First-principles data

| Crystal | Case | Theory | Remark | Core-level Ga 2p binding-energy shift (relative to its element's mean in the defect-free film) [eV] |
|---|---|---|---|---|
| amorphous InGaZnO4 of low density (5.53 g/cm³) | Ga atom (neighbours O at 1.90, 1.93, 1.93 and 1.98 Å; H at 1.68 Å; nearest metal Zn at 3.03 Å; 1.68 Å from the defect) at an O vacancy holding one H (charge -1; as H on metal; the missing O was bonded to 2 In and 1 Ga; nearest metals In at 1.4 Å, In at 2.1 Å, Ga at 2.7 Å, Ga at 3.2 Å and Zn at 3.2 Å) | LAK ΔSCF on r2SCAN geometries | not checked against measurements; a learned potential made the glass; it may ionize in a larger cell; metals trap two of the electrons, and in HSE06 such forms are almost never as stable as charge +1; without the cell's charged background, about 0.2 eV higher per unit of positive charge | -0.47 |